Computed values

Task: estimate the HSE06+D3 result for CdZn3S4 (I-42m).
Answer: ΔH_f -0.90 eV per atom

Q: What does r2SCAN meta-GGA give for Y3MnNi8 (R3m, No. 160)?
A: The ΔH_f is -0.35 eV per atom.

Q: What does r2SCAN meta-GGA give for Hf3C2Sb (P6_3/mmc, No. 194)?
A: The ΔH_f is -0.93 eV per atom.

Q: What does r2SCAN+U give for CrV2O5 (Cc, No. 9)?
A: The ΔH_f is -2.47 eV per atom.

Q: What does r2SCAN+rVV10 give for GaSe2 (P-1, No. 2)?
A: The ΔH_f is -0.49 eV per atom.

Task: estimate the r2SCAN meta-GGA result for CaNi6Ge4 (P-6m2).
Answer: ΔH_f -0.40 eV per atom

Q: What does r2SCAN+rVV10 give for Sr3WO6 (R-3, No. 148)?
A: The ΔH_f is -3.02 eV per atom.

Q: What does r2SCAN+rVV10 give for Ag2HgGeS4 (Pc, No. 7)?
A: The ΔH_f is -0.29 eV per atom.

Q: What does r2SCAN+rVV10 give for La2Te2S (Pnma, No. 62)?
A: The ΔH_f is -2.10 eV per atom.

Task: estimate the r2SCANh result for CuAl(SO4)2 (C2/m, No. 12).
Answer: ΔH_f -1.73 eV per atom

Task: estimate the r2SCAN+U result for ilmenite-type MnGeO3.
Answer: ΔH_f -2.00 eV per atom

Task: estimate the r2SCAN meta-GGA result for ZrZn11 (I41/amd).
Answer: ΔH_f -0.12 eV per atom

Q: What does r2SCAN+rVV10 give for kesterite Ag2ZnSnS4?
A: The ΔH_f is -0.48 eV per atom.

Q: What does r2SCAN+rVV10 give for CsNaS3 (Cmc2_1, No. 36)?
A: The ΔH_f is -0.91 eV per atom.

Task: estimate the r2SCAN meta-GGA result for V3Cr2 (I4/mmm, No. 139).
Answer: ΔH_f 0.02 eV per atom

Q: What does r2SCAN+U give for NiSc7Cr8Te8O48 (P-1)?
A: The ΔH_f is -2.22 eV per atom.

Task: estimate the r2SCAN meta-GGA result for La3RhO6 (R-3, No. 148).
Answer: ΔH_f -2.98 eV per atom

Q: What does r2SCAN meta-GGA give for LuYO3 (P3m1, No. 156)?
A: The ΔH_f is -3.80 eV per atom.

Q: What does r2SCAN meta-GGA give for La2CrO6 (C2/c, No. 15)?
A: The ΔH_f is -3.04 eV per atom.

Q: What does HSE06 hybrid DFT give for double perovskite LiLa2MoO6?
A: The ΔH_f is -2.85 eV per atom.

Q: What does r2SCAN meta-GGA give for NaRh2O4 (Pnma)?
A: The ΔH_f is -1.23 eV per atom.

Task: estimate the r2SCAN+rVV10 result for BiAl(BO3)2 (C2).
Answer: ΔH_f -2.49 eV per atom

Q: What does r2SCAN+rVV10 give for LiTaO2 (P6_3/mmc, No. 194)?
A: The ΔH_f is -2.63 eV per atom.

Task: estimate the r2SCANh result for YAg8Al7O16 (P-3m1, No. 164).
Answer: ΔH_f -2.15 eV per atom

Task: estimate the r2SCAN+rVV10 result for BaLaAuS3 (Cmcm, No. 63).
Answer: ΔH_f -1.89 eV per atom

Q: What does HSE06 hybrid DFT give for MgZn7Se8 (F-43m)?
A: The ΔH_f is -0.94 eV per atom.

Task: estimate the r2SCAN meta-GGA result for NbRh (P4/mmm, No. 123).
Answer: ΔH_f -0.45 eV per atom

Task: estimate the r2SCAN meta-GGA result for Hf2ZrN2 (R-3m).
Answer: ΔH_f -1.61 eV per atom

Task: estimate the HSE06 hybrid DFT result for Pr7TiNi8Bi8 (F-43m, No. 216).
Answer: ΔH_f -0.74 eV per atom

Task: estimate the r2SCAN meta-GGA result for WCrB (Pnma, No. 62).
Answer: ΔH_f -0.29 eV per atom

Q: What does r2SCAN meta-GGA give for NbW8 (R-3)?
A: The ΔH_f is -0.03 eV per atom.

Q: What does r2SCAN meta-GGA give for La8MgAl7O24 (Pm-3m)?
A: The ΔH_f is -3.52 eV per atom.